Calculated properties

Task: estimate the LDA result for a sheet of B6C3Se2S (remark: doubtful: it includes the strain energy of another functional's geometry).
Answer: mixing energy relative to isostructural B2CSe and B2CS sheets -11.51 meV/atom